r2SCAN+rVV10 run on single Ir adatom on Ru_1ML/Ir(111) (pseudomorphic) (remark: the added element's arrangement is assumed) finished: E_hcp − E_fcc = -0.259 eV